DFT results

* Ni3Cu2Al3 in P-1, no. 2: DFT (r2SCAN) ΔEf -0.40 eV/atom
* Lu2O3 in R-3c, no. 167: N12 (remark: doubtful: it includes the strain energy of another functional's geometry) ΔEf -3.47 eV/atom [lab value: Lu2O3 (Ia-3): formation enthalpy -449.8 kcal/mol, or -3.901 eV/atom (298 K)]
* V4Rh5 in I4/mmm: DFT-LDA (remark: doubtful: it includes the strain energy of another functional's geometry) ΔEf -0.32 eV/atom
* Hf2TaS4Se2 in P-3m1, no. 164: r2SCAN+D3(BJ) ΔEf -1.56 eV/atom
* SrAs2S4 in P1: rSCAN ΔEf -0.79 eV/atom
* BaGaAlSe4 in P4/nbm, no. 125: SCAN+rVV10 ΔEf -1.35 eV/atom
* Ge4P5N3 in R3, no. 146: SCAN (remark: doubtful: it includes the strain energy of another functional's geometry) ΔEf 0.28 eV/atom
* Nb5Te4 in I4/m, no. 87: PET-OMat-S (machine-learned potential) ΔEf -0.37 eV/atom
* Hf3Ti2S2Se8 in C2/m, sheet, 1 layer: r2SCAN+D3(BJ) ΔEf -1.42 eV/atom
* HfNb2Ir9 in P-3m1, no. 164: DFT-LDA ΔEf -0.72 eV/atom
* PtPS in P2_13, no. 198: hybrid DFT (HSE06) (remark: doubtful: it includes the strain energy of another functional's geometry) ΔEf -0.50 eV/atom
* MgYPd4Sn2 in R-3m, no. 166: PET-OMAD-S (machine-learned potential) ΔEf -0.79 eV/atom
* Ag3Au2In in P1: DFT (PBEsol) ΔEf -0.11 eV/atom
* Te2As2S in R-3m: rVV10 ΔEf -0.08 eV/atom
* Zr8Si in I4/mmm, no. 139: DFT (PBEsol) ΔEf -0.18 eV/atom
* Pd3NiCu2 in P4/mmm, no. 123: hybrid DFT (HSE06) (remark: doubtful: it includes the strain energy of another functional's geometry) ΔEf -0.19 eV/atom
* Mg2Cd2Te3S in Cm, no. 8: DFT (r2SCAN) ΔEf -0.89 eV/atom
* Ta3Al2C in P4_132, no. 213: WC (remark: doubtful: it includes the strain energy of another functional's geometry) ΔEf -0.48 eV/atom
* Cs2CuAuCl2Br4 in I4/mmm, no. 139: r2SCAN+D3(BJ)+SOC ΔEf -1.30 eV/atom
* Sn2PtSe6 in P-31m, no. 162, nanosheet, 1L nanosheet: rVV10 ΔEf -0.24 eV/atom
* CaMgAuAl in C2/m, no. 12: hybrid DFT (HSE06) (remark: doubtful: it includes the strain energy of another functional's geometry) ΔEf -0.53 eV/atom
* Co5Pt6Ni in Immm: DFT (PBEsol) ΔEf -0.08 eV/atom
* V2MoS6 in C2/m, no. 12, nanosheet, 1L nanosheet: r2SCAN+D3(BJ) ΔEf -0.90 eV/atom
* BeHg4Te5 in I-4, no. 82: DFT-LDA (remark: doubtful: it includes the strain energy of another functional's geometry) ΔEf -0.18 eV/atom